Calculated properties

monoclinic Sb6Se6Te2S [Cm]; HSE06+D3; energy of mixing from Sb2Se2Te and Sb2Se2S in the R3m structure: 0.377 meV/atom